At the CCSD(T) with measured sublimation enthalpies level, the reaction Ru(C2H5)Cp(CO)2(g) + 7 NH3(g) → Ru(s) + 7 HCN(g) + 2 CO(g) + 12 H2(g) shows a ΔH_298K for the reaction of 12.85 eV. At the ωB97M(2) with measured sublimation enthalpies level, the reaction MoOCl4(g) + 1/2 (CH3)3CNH2(g) → Mo(s) + 1/2 CH3CN(g) + CO(g) + 4 HCl(g) (remark: the same calculation in ωB97M-V missed its lab check) shows a ΔH_298K for the reaction of 2.03 eV.